Calculated properties

crystal & space group & method & result \\
\hline
CsKZn₂P₂ & P-3m1 & r²SCAN & density 3.851 g/cm³; mean distance to the closest neighbouring atom 2.771 angstrom; lattice constant a 4.077 angstrom; c lattice constant 10.92 angstrom; ⟨dNN⟩ (K site, 12-fold coordination) 3.461 angstrom \\
NbMo4Pt2Rh & P-4m2 & r²SCAN & density 12.84 g/cm³; mean distance to the closest neighbouring atom 2.534 angstrom; lattice constant a 5.013 angstrom; c lattice constant 4.991 angstrom; ⟨dNN⟩ (Rh site, 14-fold coordination) 2.892 angstrom \\
AuAgSb₄ & P2/m & PBEsol & density 8.999 g/cm³; mean distance to the closest neighbouring atom 2.809 angstrom; lattice constant a 5.032 angstrom; unit cell dimension b 4.054 angstrom; c lattice constant 7.162 angstrom; conventional-cell β 90.61 deg \\
Zr₃NbSi₄ & Pm & r²SCAN & density 5.837 g/cm³; mean distance to the closest neighbouring atom 2.571 angstrom; lattice constant a 5.249 angstrom; unit cell dimension b 3.772 angstrom; c lattice constant 6.882 angstrom; conventional-cell β 90.66 deg \\
P4SeTe5 & C2/m & r²SCAN & density 5.290 g/cm³; mean distance to the closest neighbouring atom 2.566 angstrom; lattice constant a 17.96 angstrom; unit cell dimension b 3.832 angstrom; c lattice constant 7.819 angstrom; conventional-cell β 101.1 deg \\
Th₄N₄Cl₃F & Cm & r²SCAN & density 6.872 g/cm³; mean distance to the closest neighbouring atom 2.522 angstrom; lattice constant a 19.36 angstrom; unit cell dimension b 4.012 angstrom; c lattice constant 6.946 angstrom; conventional-cell β 96.26 deg \\
TiAs₂O₆F₂ & P-3m1 & HSE06+D3 & density 3.517 g/cm³; mean distance to the closest neighbouring atom 1.686 angstrom; lattice constant a 5.466 angstrom; c lattice constant 6.052 angstrom; ⟨dNN⟩ (Ti site, 6-fold coordination) 1.923 angstrom \\
NaRhO₂ & Fd-3m & r²SCAN & density 6.120 g/cm³; mean distance to the closest neighbouring atom 2.144 angstrom; lattice constant a 8.817 angstrom; ⟨dNN⟩ (Na site, 6-fold coordination) 2.350 angstrom \\